DFT results

Within rVV10, a vanadium dopant on an osmium site in Cl₄Os [Cmmm] (substitution level 1/6) is found to have a total spin magnetic moment of the cell of 1 μB and a maximum spin magnetic moment on a single atom of 1.139 μB.
A neutral indium-site vacancy (V_In) (site 1 of 2) in Ga₂In₂S₃Te [P3m1] (supercell size: 32 atoms) was studied in DFT-LDA (remark: doubtful), where its total spin magnetic moment of the cell equals 0.000 μB and its maximum spin magnetic moment on a single atom equals 0.000 μB.
A phosphorus dopant on a sulfur site (P_S) (site 2 of 2) in S₄SeSr₅ [C2/m] (substitution level 1/12) was studied in TASK, where its total spin magnetic moment of the cell equals 0.993 μB and its maximum spin magnetic moment on a single atom equals 0.351 μB.
A neutral strontium-on-rhodium antisite defect (Sr_Rh) (site 3 of 3) in NiRh₄Sb₃Sr₂ [P4̄m2] (supercell size: 30 atoms) was studied in HSEsol (remark: doubtful), where its total spin magnetic moment of the cell equals 1.376 μB.
Within r2SCAN+rVV10, an oxygen dopant on a hydrogen site (O_H) in a sheet of ClHLu (substitution level 1/8) (remark: doubtful: the moment doesn't fit the electron count, so bands are partly filled on this k-mesh) is found to have a total spin magnetic moment of the cell of 0.556 μB and a maximum spin magnetic moment on a single atom of 0.030 μB.
A neutral Tl-on-Cs antisite in Cs2TlMnCl6 [Fm-3m] (40-atom cell) was studied in HSE12s, where its total spin magnetic moment of the cell equals 16 μB and its maximum spin magnetic moment on a single atom equals 4.413 μB.
Within DFT-LDA, a ruthenium dopant on a gallium site (Ru_Ga) in rock salt GaN (substitution level 1/16) is found to have a total spin magnetic moment of the cell of 1.062 μB and a maximum spin magnetic moment on a single atom of 0.740 μB.
A vanadium dopant on a mercury site in stannite Cu₂HgSnTe₄ (substitution level 1/4) was studied in DFT (PBEsol) (remark: doubtful: the moment doesn't fit the electron count, so bands are partly filled on this k-mesh), where its total spin magnetic moment of the cell equals 1.528 μB and its maximum spin magnetic moment on a single atom equals 1.732 μB.
Within r2SCAN meta-GGA, a niobium dopant on a titanium site (Nb_Ti) in Hf₂O₈TiZr [P4̄2m] (substitution level 1/4) is found to have a total spin magnetic moment of the cell of 1 μB and a maximum spin magnetic moment on a single atom of 0.537 μB.
Within HSE06 hybrid DFT, Bi substituting for Sn in K2CdSn [Cmcm] (1 in 8) is found to have a total spin magnetic moment of the cell of 1 μB and a maximum spin magnetic moment on a single atom of 0.029 μB.
Within r2SCAN meta-GGA, a neutral zinc-site vacancy (V_Zn) (site 2 of 2) in Mg₃O₇Zn₄ [C2/m] (supercell size: 28 atoms) is found to have a total spin magnetic moment of the cell of 2 μB and a maximum spin magnetic moment on a single atom of 0.301 μB.
A tantalum dopant on a vanadium site (Ta_V) in alpha-O₄TeV [P2₁/c] (substitution level 1/8) was studied in r2SCAN+D3(BJ)-ATM, where its total spin magnetic moment of the cell equals 8 μB and its maximum spin magnetic moment on a single atom equals 1.584 μB.